At the ωB97M-V/SMD//B3LYP-D4 with no outer waters level, the aqueous [VO(NO<sub>3</sub>)(H<sub>2</sub>O)<sub>4</sub>]⁺ ion (distorted octahedral, doublet, ligand bound by 1 O; ligand, in any protonation state: nitrate) shows a Wiberg bond index between V and the ligand O atom of 0.39, a V–oxo Wiberg bond index of 2.16, a smallest V–O(water) Wiberg bond index (WBI) of 0.17 and a largest Wiberg index between vanadium and any aqua ligand of 0.36.